Simulation summary

InGaZnO$_4$ in the amorphous phase, In atom (neighbours O at 1.99, 2.12 and 2.20 Å; H at 1.81 Å; nearest metal Ga at 3.17 Å; 1.81 Å from the defect) at an O vacancy holding one H (charge +1; as H on metal; the missing O was bonded to 3 In and 1 Zn; nearest metals In at 2.1 Å, In at 2.3 Å, In at 2.4 Å, Zn at 2.4 Å and Zn at 3.0 Å)
functional: r2SCAN meta-GGA
remark: such values missed their lab check, which had only other elements; a learned potential made the glass
quadrupole coupling C_Q of ¹¹⁵In: -364 MHz
field-gradient asymmetry η: 0.42